First-principles data

HSE06 hybrid DFT gives silver replacing palladium (AgPd) in strontium palladium copper boride SrPd3CuB in P6/mmm, hexagonal (1 in 18) a DOS near EF (about ±0.4 eV) of 0.264 states/eV per atom. HSE06 hybrid DFT predicts that copper replacing gold (CuAu) (14-fold site) in intermetallic CaNi4Au8 in C2/m, monoclinic (1 in 16) has a DOS near EF (about ±0.4 eV) of 0.403 states/eV per atom. HSE06 hybrid DFT gives the lanthanum nickel zinc silicide La2Ni3ZnSi4 in C222, orthorhombic a DOS near EF (about ±0.4 eV) of 0.317 states/eV per atom. GGA-PBEsol predicts that nickel replacing manganese (NiMn) (site 1 of 2) in manganese germanide Mn3Ge in I4/mmm, tetragonal (1 in 24) has a DOS near EF (about ±0.4 eV) of 0.743 states/eV per atom, a spin polarization ratio near the Fermi energy of -27.17 %, a net spin magnetisation per cell of 9.472 μB and a largest atomic spin magnetic moment of 2.666 μB. HISS predicts that Cd substituting for Zn in SrMgZn in P-6m2 (1 in 12) has a DOS near EF (about ±0.4 eV) of 0.625 states/eV per atom. rev-vdW-DF2 predicts that Sb substituting for Te (site 3 of 4) in TaMo3S4Te4 in Pm (1 in 8) has a DOS near EF (about ±0.4 eV) of 0.316 states/eV per atom. r2SCAN meta-GGA gives copper replacing nickel (CuNi) in magnesium nickel silicide MgNiSi in P4/nmm, tetragonal (1 in 8) a DOS near EF (about ±0.4 eV) of 0.464 states/eV per atom. r2SCAN meta-GGA gives a neutral hafnium vacancy (VHf) in intermetallic HfFe4Al in F-43m, cubic (24-atom cell) a DOS near EF (about ±0.4 eV) of 0.742 states/eV per atom, a spin polarization ratio near the Fermi energy of -27.05 %, a net spin magnetisation per cell of 33.87 μB and a largest atomic spin magnetic moment of 2.428 μB. vdW-DF-C09 predicts that Ca substituting for Sr in SrMg11Pt in C2/m (1 in 4) has a DOS near EF (about ±0.4 eV) of 0.486 states/eV per atom. r2SCAN+SOC predicts that In4N2PSb in Amm2, orthorhombic has a DOS near EF (about ±0.4 eV) of 0.160 states/eV per atom. optB88-vdW predicts that molybdenum replacing titanium (MoTi) in intermetallic TiNi2ZnAl4 in I4/mmm, tetragonal (1 in 4) has a DOS near EF (about ±0.4 eV) of 0.350 states/eV per atom. r2SCAN+SOC gives Mg9In2Al in P4/mmm a DOS near EF (about ±0.4 eV) of 0.382 states/eV per atom. optB88-vdW predicts that tellurium replacing sulfur (TeS) in tantalum niobium indium sulfide Ta2NbIn2S6 in C2, monoclinic (1 in 18) has a DOS near EF (about ±0.4 eV) of 0.283 states/eV per atom. r2SCAN+rVV10 gives Mg15Co in P-6m2 (remark: doubtful: the run may have ended in a false, metastable or unconverged electronic or spin state) a DOS near EF (about ±0.4 eV) of 0.405 states/eV per atom, a spin polarization ratio near the Fermi energy of -19.60 % and a largest atomic spin magnetic moment of 1.826 μB. v2-sregTM predicts that the plutonium iridium rhodium boride Pu2Ir3Rh3B4 in P6/mmm, hexagonal has a DOS near EF (about ±0.4 eV) of 0.757 states/eV per atom, a spin polarization ratio near the Fermi energy of 66.21 % and a largest atomic spin magnetic moment of 5.246 μB. GGA-PBEsol gives aluminum replacing rhodium (AlRh) in calcium rhodium nitride CaRhN in P4_2/mmc, tetragonal (1 in 8) a DOS near EF (about ±0.4 eV) of 0.435 states/eV per atom. GGA-PBEsol predicts that CoCuIn2 in P4/mmm has a DOS near EF (about ±0.4 eV) of 0.495 states/eV per atom and a largest atomic spin magnetic moment of 0.678 μB. GGA-PBEsol gives a neutral sulfur interstitial (S(i)) in zirconium aluminum sulfide Zr3AlS in Cmcm, orthorhombic (30-atom cell) a DOS near EF (about ±0.4 eV) of 0.624 states/eV per atom. r2SCAN meta-GGA gives intermetallic PtNi2Cu3Al6 in I4mm, tetragonal a DOS near EF (about ±0.4 eV) of 0.254 states/eV per atom, a G_VRH of 67.53 GPa, a Young's modulus (Voigt–Reuss–Hill average) of 177.5 GPa, a c11 of 278.7 GPa, a c12 of 56.29 GPa and a c13 of 141.1 GPa. DFT-LDA gives a neutral P interstitial in Y4P3Se in I4/mmm (32-atom cell) a DOS near EF (about ±0.4 eV) of 0.255 states/eV per atom. r2SCAN meta-GGA gives tantalum replacing hafnium (TaHf) (site 1 of 2) in intermetallic Hf3FePt12 in P4/mmm, tetragonal (1 in 6) a DOS near EF (about ±0.4 eV) of 0.362 states/eV per atom, a spin polarization ratio near the Fermi energy of -35.17 %, a net spin magnetisation per cell of 10.03 μB and a largest atomic spin magnetic moment of 3.705 μB. optB88-vdW gives a neutral carbon vacancy (VC) (next to 1 Nb and 5 Ta) in titanium tantalum niobium carbide TiTa3NbC5 in Cm, monoclinic (30-atom cell) a DOS near EF (about ±0.4 eV) of 0.313 states/eV per atom. r2SCAN meta-GGA predicts that intermetallic MgYAl4 in P-3m1, trigonal has a DOS near EF (about ±0.4 eV) of 0.424 states/eV per atom. r2SCAN meta-GGA gives indium replacing germanium (InGe) in YGeS in I4/mmm, tetragonal (1 in 10) a DOS near EF (about ±0.4 eV) of 0.331 states/eV per atom. HSE06 hybrid DFT gives the hafnium zirconium cobalt silicide Hf2ZrCo4Si4 in Immm, orthorhombic a DOS near EF (about ±0.4 eV) of 0.412 states/eV per atom. MGGAC predicts that Pb substituting for Sb in ZrRuSb in F-43m (25% Pb) has a DOS near EF (about ±0.4 eV) of 1.109 states/eV per atom. r2SCAN meta-GGA gives aluminum replacing magnesium (AlMg) in intermetallic MgYCu in Pbcm, orthorhombic (1 in 8) a DOS near EF (about ±0.4 eV) of 0.630 states/eV per atom. r2SCAN+rVV10 predicts that CaMgNi2In4 in Amm2 has a DOS near EF (about ±0.4 eV) of 0.406 states/eV per atom. MN12-SX gives a neutral N-on-P antisite (site 2 of 2) in B6N3P2As in P3m1 (48-atom cell) a DOS near EF (about ±0.4 eV) of 0.015 states/eV per atom. DFT-LDA gives a neutral Ti vacancy (6-fold site) in Ti3GeN2 in P63/mmc (48-atom cell) a DOS near EF (about ±0.4 eV) of 0.480 states/eV per atom. r2SCAN meta-GGA gives silicon replacing carbon (SiC) (site 2 of 2) in Lu4B3C4 in P2/m, monoclinic (1 in 16) a DOS near EF (about ±0.4 eV) of 0.190 states/eV per atom. WC predicts that intermetallic Ti5Fe4Ga in P4/mmm, tetragonal has a DOS near EF (about ±0.4 eV) of 0.702 states/eV per atom.